DFT results

Formula	Space group	Case	Theory	Thermopower at room temperature for electron doping of 10¹⁸ cm⁻³ within the constant scattering time approximation [μV/K]	Electron conductivity effective mass at n = 10¹⁸ cm⁻³ and 300 K [m0]	Fermi surface complexity factor at an electron concentration of 10¹⁸ cm⁻³ and 300 K	(S²σ)_max for electron doping (CRTA, τ = 10 fs, T = 300 K) [μW/(cm K²)]	n-type PF_max (best axis, 300 K, τ = 10 fs) [μW/(cm K²)]	Peak σS² along the most favorable axis relative to σS² along the least favorable axis at equal n-type doping (300 K)
MgSnP$_2$	I$\bar{4}$2d	temperature: 300, bands: hse06, doping: 18	Boltzmann transport at a constant relaxation time (r2SCAN's bands fitted to HSE06's, with spin-orbit coupling)	-272	0.18	0.90	9.1	10.9	1.0
HgBeTe2	I-42d	temperature: 300, bands: hse06, doping: 18	Boltzmann transport at a constant relaxation time (r2SCAN's bands fitted to HSE06's, with spin-orbit coupling)	-359	0.21	2.2	15.9	22.1	6.0